First-principles data

Compound, Space group, Case, Method, Remark, Hf-177 isotropic HFCC [MHz], b(¹⁷⁷Hf) in A∥ = a + 2b [MHz]
baddeleyite-type hafnium oxide, -, "Au_{i} defect, charge +2, spin 1/2, about Ci symmetry, nucleus: Hf with 7 O at 2.02 to 2.32 Å, 3.32 Å from the atom with the most spin, mean of 2 alike", r²SCAN on HSE06 geometries, hardly checked against measurements for such a metal; this charge is never the stable one; the isotropic part lacks core polarization, -3.80, -0.12
HfSiO4, I41/amd, "vacancy of O, charge +1, spin 1/2, about Cs symmetry, nucleus: Hf with 8 O at 2.09 to 2.27 Å, 3.65 Å from the atom with the most spin", r²SCAN on HSE06 geometries, this charge is never the stable one; the isotropic part lacks core polarization, 23.8, 1.94
HfZrO4, Pc, "vacancy of O next to a vacancy of O, polar orthorhombic phase, Hf and Zr in alternate (001) planes, charge -1, spin 1/2, on the O site with 2 Hf and 2 Zr at a mean 2.19 Å and the O site with 2 Hf and 2 Zr at a mean 2.19 Å, about C1 symmetry, nucleus: Hf with 7 O at 2.04 to 2.26 Å, 3.5 Å from the atom with the most spin", PBEsol on HSE06 geometries, hardly checked against measurements for such a metal; this charge is never the stable one; the isotropic part lacks core polarization, 10.2, -0.53